{"formula": "WBiBaKO6", "sg": "F-43m", "case": "(210) slab", "xc": "DFT-r2SCAN", "surface energy γ [J m⁻²]": 0.60}